Simulation summary

- AlH(CH3)2Cl* + RhCl2* → Al(CH3)2Cl* + RhHCl2* on RhAl(110) (Al/Rh termination): optB88-vdW//rev-vdW-DF2 (remark: this method puts whole depositions too far uphill; a bond is so stretched that an adsorbate may be little more than its pieces) reaction energy (each species adsorbed separately) 0.28 eV
- hexagonal GaN, substitutional F impurity at the N site paired with a vacant Ga site (F_N–Vac_Ga), net spin moment: 1 μB for charge +2, 2 μB for charge +1: DD-r2SCAN (remark: the spin is unsure; may be a broken-symmetry spin state; such values missed their lab check) vertical emission energy if radiative (electron capture at charge +2) 2.35 eV, vertical photoionization energy (electron release from charge +1) 3.55 eV, vertical emission energy if radiative (hole capture at charge +1) 0.14 eV, vertical photoionization energy (hole release from charge +2) 1.34 eV
- InGaZnO4 (P2/m), substitutional Pt impurity at the Ga site (Pt_Ga), Ga and Zn ordered in rows, charge 0, spin 1/2, about Cs symmetry, nucleus: Pt with 5 O at 2.02 to 2.18 Å, part of the defect and with the most spin: DD-PBE0 on HSE06 geometries net spin on the atom (in its Voronoi cell) 0.607 electrons
- charge-compensated wurtzite Al0.67Sc0.33N with 2.08% of the cation sites and 2.08% of the N sites vacant, σ = 0, single SQS configuration, Al31Sc16N47: r2SCAN+rVV10 volume per cation site 23.09 Å³, c/a ratio 1.513, mean internal parameter u 0.4056
- α-cristobalite SiO2(101) at a single-silanol coverage of 4.9 groups/nm², etch step (*O)2GeF2 + HF(g) → (*O)GeF3 + *OH (HF breaking the Ge-O back bond; once the site has reacted with 1 HF; Ge in place of the reacting Si atom), 1.63 nm² slab model: transition-state theory on RPBE//r2SCAN+rVV10 (remark: r2SCAN+rVV10 missed its lab check on barriers) log10 of the rate of crossing the barrier in s⁻¹ (from the gas at 1 Torr, per free site, 25 °C) -9.3, log10 of the rate of crossing the barrier in s⁻¹ (from the gas at 1 Torr, per free site, 250 °C) -4.5, log10 of the rate of crossing the barrier in s⁻¹ (from the gas at 1 Torr, per free site, 600 °C) -1.9, log10 of the rate constant of crossing the barrier in s⁻¹ (from the adsorbed state, 25 °C) -3.5, log10 of the rate constant of crossing the barrier in s⁻¹ (from the adsorbed state, 250 °C) 3.3, log10 of the rate constant of crossing the barrier in s⁻¹ (from the adsorbed state, 600 °C) 6.8
- Ir (Fm-3m), N trapped at a vacancy: r2SCAN+rVV10 on rescaled r2SCAN geometries (remark: not checked against measurements) log10 of the vacancies per host atom needed to trap half of the N (100 °C) -13.8, log10 of the vacancies per host atom needed to trap half of the N (400 °C) -8.1, log10 of the vacancies per host atom needed to trap half of the N (800 °C) -5.4
- Mg-substituted wurtzite ZnO (33.3% cation-site substitution), (0001) epitaxial film, -1% biaxial strain, alloy modeled by one Zn32Mg16O48 SQS: r2SCAN+rVV10 mean Born effective charge of Zn (perpendicular to c) 2.00 e, mean Born effective charge of Zn (along c) 2.07 e, mean Born effective charge of Mg (perpendicular to c) 1.89 e, mean Born effective charge of Mg (along c) 1.95 e, mean Born effective charge of O (perpendicular to c) -1.96 e, mean Born effective charge of O (along c) -2.03 e
- metathesis reaction CuCl + AlI3 → CuI + AlClI2 in the gas phase: collision theory for hard spheres 5 Å across (remark: not checked against measurements; no saddle was found, and the real rate may be far lower; the pair may be trapped as a complex) log10 of an upper bound on the rate constant in cm³ molecule⁻¹ s⁻¹ (100 °C, high-pressure limit) -9.6, log10 of an upper bound on the rate constant in cm³ molecule⁻¹ s⁻¹ (200 °C, high-pressure limit) -9.6, log10 of an upper bound on the rate constant in cm³ molecule⁻¹ s⁻¹ (300 °C, high-pressure limit) -9.5, log10 of an upper bound on the rate constant in cm³ molecule⁻¹ s⁻¹ (400 °C, high-pressure limit) -9.5
- bare ruthenium(0001), RuO4 adsorbed on a full inhibitor layer of methanethiol (bound by MeSH → CH3S* + ½ H2; 6.3 per nm²), less one molecule per cell,, 1.57 nm² periodic slab, gas held at 10 Pa: transition-state theory on r2SCAN+rVV10 (remark: not checked against measurements; the inhibitors move aside, over an unknown barrier; with estimated vibrations) log10 of the equilibrium fractional coverage by the intact molecule, ignoring reactions (250 °C) 0.0
- extra Ga atom in borosilicate glass with four B to 15 Si, ε_F = E_g/2, referenced to the VBM: DD-PBE0 on r2SCAN geometries (remark: not checked against measurements; the glass is a bond-switching model) most stable charge state 1 e
- elementary step CH3NCH2* + * → CH3NCH* + H* on RuAl(100) with Al termination: RPBE//rev-vdW-DF2 activation barrier from the adsorbed reactant 0.45 eV, energy of the transition state relative to the gas-phase reactant -0.45 eV
- gaseous Y(SiH3)3⁻, doublet, anion of: tris(silyl)yttrium: ωB97X-D3(BJ) Y-Si distance (center to ligand) 2.947 Å, smallest Si-Y-Si angle 112 degrees, largest Si-Y-Si angle 113 degrees
- gas-phase reaction Zr(NMe2)2(OiPr)2 → Zr(NMe2)2(OiPr) + OiPr: CCSD(T)//PBE0-D3(BJ) (remark: not checked against measurements) bond dissociation enthalpy at 298 K 492.1 kJ/mol
- Mo(C2H4)Cl3(ads) on Mo(110): r2SCAN+rVV10//rev-vdW-DF2 (remark: the same calculation in rev-vdW-DF2 missed its lab check) formation energy (against Mo(s), CH4(g), HCl(g) and H2(g)) -4.11 eV
- H interstitial in an amorphous In-Zn mixed oxide (In:Zn = 1:5 by moles of metal), charge +1, H bonded to an O whose Zn neighbours lie at 1.99, 2.04, 2.10 Å, next O at 2.38 Å from the H: r²SCAN (remark: a learned potential made the glass; this method's wavenumbers just missed their lab check) harmonic O-H stretch wavenumber 3726 cm-1, O-H bond length 0.966 Å, Bader charge of H 0.55 e
- pair of neutral N and W atoms in vacuum, lowest electronic state found, head-on collision, vs. center-of-mass energy: scalar-relativistic Hartree-Fock (remark: not checked against measurements) distance of closest approach (at 300 eV) 0.663 Å, distance of closest approach (at 1000 eV) 0.4598 Å, distance of closest approach (at 3000 eV) 0.3097 Å